- Sr3PtIn3Sn2 (#189): MACE-MPA-0 (machine-learned potential) volume per atom 28.5 Å³ per atom